First-principles data

ZrHf2N4 (R3m) by r2SCAN meta-GGA -> mh* (harmonic average over directions) 0.635 m₀
ZrCrN₂ (P6̄m2) by GGA-PBEsol -> density 7.169 g/cm^3, mean NN distance 2.107 angstrom, a 2.870 angstrom, unit-cell edge length c 5.558 angstrom, average nearest-neighbor distance at the 6-coordinate Cr site 2.047 angstrom
AgMo₇ (Im3̄m) by SevenNet-0 (machine-learned potential) -> aggregate compressional wave velocity VP 5.088 km/s, isotropic aggregate VS 1.773 km/s, Debye temperature derived from elastic moduli 238.1 K
Li₂PdO₂ (Immm), -2.25% [010] uniaxial strain, lateral dimensions fixed by GGA-PBEsol -> minimum optical phonon frequency ω_min at the Γ point (imaginary modes negative) 216.6 cm-1, direction-averaged optical dielectric constant 5.540
YPdGa₂ (Cmmm) by GGA-PBE -> average volume per atom 19.9 A^3/atom
Ge5Si3 (P3m1), +0.8% uniaxial strain along [1-100] by GGA-PBEsol -> E_strain 0.613 meV atom⁻¹, uniaxial tensile stress (negative in compression) 1.131 GPa
Fe3Co3Pb2C2 (Pmmm), +1.5% biaxial strain in the (100) plane, other dimensions held by GGA-PBEsol -> density of states N(E) averaged over approximately EF ± 0.2 eV 0.937 states/eV per atom, spin polarization ratio near the Fermi energy -20.68 %, maximum spin magnetic moment on a single atom 1.696 Bohr magnetons, E_strain 5.026 meV atom⁻¹, mean in-plane stress (negative in compression) 5.598 GPa
Mn₃Rh₃Sn₂ (P4mm) by LDA (VWN) -> magnetization M 1.04 μB/atom
PtCuAl₃ (I4mm) by PET-OMat-S (machine-learned potential) -> C11 179.6 GPa, C12 88.33 GPa, C13 106.1 GPa, C33 157.6 GPa, C44 -3.21 GPa
Ti₂CuAl (P4/mmm), ε_biax = -1% in the (001) plane by EAM (force field) -> E_strain 0.459 meV atom⁻¹, mean in-plane stress (negative in compression) -0.468 GPa
K₂NiAs₂ (Cmcm), ε_biax = -1.2% in the (100) plane by PET-OMat-S+D3(BJ) (machine-learned potential) -> E_strain 1.445 meV atom⁻¹, mean in-plane stress (negative in compression) -0.800 GPa
simple cubic germanium (Pm3̄m) by PET-MAD-S 1.6 (machine-learned potential) -> bulk modulus K 71 GPa [expt.: Ge (Fd-3m): bulk modulus 77.2 GPa]
sinoite (disilicon dinitride oxide), ε_biax = +3.6% in the (010) plane by GGA-PBEsol -> computed energy band gap 4.27 eV
La₂ScLuO₆ (Pm) by GGA-PBE -> average nearest-neighbor distance at the 7-coordinate Sc site 2.415 angstrom
SrCaZrTiO₆ (P4̄2c), ε_[001] = -1%, uniaxial by DFT-LDA -> average transverse strain 0.301 %
MgZnSe₂ (R3̄m) by GGA-PBEsol -> computed energy band gap 0.30 eV